Calculated properties

Q: What does transition-state theory on r2SCAN+rVV10 give for the reaction SiH2Cl2(g) → SiH2Cl* + Cl* (dissociative adsorption) at two bonded surface atoms (bare Ge and bare Ge) on otherwise H-covered Si(110) (1.25 nm² cell) (remark: this method missed its lab check on barriers)?
A: The base-10 logarithm of the rate constant (s⁻¹) at 800 °C, with the adsorbed state as the initial state is 9.9 and the base-10 logarithm of the rate constant (s⁻¹) at 1000 °C, with the adsorbed state as the initial state is 10.2.

Q: What does transition-state theory on rev-vdW-DF2//r2SCAN+rVV10 give for the etch step (*O)3Si(CH3) + HF(g) + H2O(g) → (*O)2SiF(CH3) + *OH + H2O(g) (HF breaking the Si-O back bond, with H2O as the proton's relay) on single-silanol-terminated (101) surface of α-cristobalite SiO2 with a hydroxyl density of 4.9 nm⁻² (1.63 nm² surface cell) (remark: r2SCAN+rVV10 missed its lab check on barriers; the products lie above the transition state)?
A: The log10 of the forward rate constant (s⁻¹) at 25 °C, starting from the adsorbed reactant is -16.8, the log10 of the forward rate constant (s⁻¹) at 250 °C, starting from the adsorbed reactant is -4.2 and the log10 of the forward rate constant (s⁻¹) at 600 °C, starting from the adsorbed reactant is 2.5.

Task: estimate the transition-state theory on HSE06-D3(BJ)//r2SCAN+rVV10 result for the reaction Ge2H6(g) → GeH3* + GeH3* (dissociative adsorption) at two bonded surface atoms (bare Si and bare Si) on H-covered Si(110) surface, apart from the reacting sites (1.25 nm² surface cell) (remark: r2SCAN+rVV10 missed its lab check on barriers).
Answer: base-10 logarithm of the rate constant (s⁻¹) at 800 °C, with the adsorbed state as the initial state 10.8 and base-10 logarithm of the rate constant (s⁻¹) at 1000 °C, with the adsorbed state as the initial state 11.1